Within LDA, a rutile-based superlattice of TiO₂ and SnO₂ layered parallel to the (001) plane (period of 1 + 1 cation planes, relaxed to zero stress) (remark: not checked against measurements) is found to have a formation energy from 0.5 rutile TiO₂ and 0.5 rutile SnO₂ of 59.0 meV per formula unit.